Q: What does PBEsol give for a (10-10)-oriented film of SnPtSc (about 8 Å thick, with palladium in place of the outermost platinum)?
A: The mean distance to the nearest neighbour is 2.705 Å, the height between the outermost atoms is 6.651 Å and the distance from a replaced site to the nearest atom of the rest of the film is 2.590 Å.

Task: estimate the r2SCAN result for the Zn3CuSc3Si2 (10-10) surface (P-62m, no. 189) (5.5 Å thick).
Answer: mean distance to the nearest neighbour 2.575 Å, distance between the film's outermost nuclei 4.474 Å and shortest distance between two atoms 2.516 Å

Task: estimate the PBEsol result for the Pt3Co2 (110) surface (I4/mmm, no. 139) (3.8 Å thick).
Answer: mean distance to the nearest neighbour 2.473 Å, distance between the film's outermost nuclei 1.896 Å and shortest distance between two atoms 2.448 Å

Task: estimate the PBEsol result for the ZnCd3S2Se2 (010) surface (Amm2, no. 38) (15.8 Å thick).
Answer: mean distance to the nearest neighbour 2.465 Å, distance between the film's outermost nuclei 15.48 Å and shortest distance between two atoms 2.404 Å